Simulation summary

At the RPBE on rescaled r2SCAN geometries level, the Cᵢ defect in AuAl₂ (Fm3̄m, No. 225) (most stable site, C next to 4 Al and 1 Au, C taken from diamond) (remark: not checked against measurements) shows a solution energy without ZPE correction of 3.09 eV.
According to binary-encounter-Bethe (BEB) theory on Hartree-Fock orbitals with an ωB97M-V threshold, gaseous TiCl3(NCO) (name: trichloro(isocyanato)titanium) (remark: not checked against measurements; Hartree-Fock's electronic state may differ from DFT's) has a σ_ion (total, electron impact, 100 eV) of 15.1 Å², a σ_ion (total, electron impact, 200 eV) of 12.3 Å², a σ_ion (total, electron impact, 500 eV) of 7.34 Å² and a σ_ion (total, electron impact, 1000 eV) of 4.48 Å².
At the ωB97M-V//ωB97X-D3(BJ) level, the gas-phase dissociative electron attachment e⁻ + SnCl4(NMe3) → SnCl4⁻ + NMe3 (remark: not checked against measurements) shows a thermochemical threshold at 0 K of -1.63 eV.
At the HSE06 level, monoclinic (P21/c) Hf0.5Zr0.5O2 with Y on 12.5% of the cation sites, Ti on 6.25% of the cation sites and compensating vacancies on 3.12% of the O sites (stress-free, one quasi-random Hf13Zr13Y4Ti2O62 cell) shows a tr(ε^S)/3 (static, relative) of 19.9, a smallest principal static relative permittivity, strain-clamped of 15.7, an intermediate principal value of the clamped static dielectric tensor of 19.6 and an ε_max^S (static, largest principal value) of 24.3.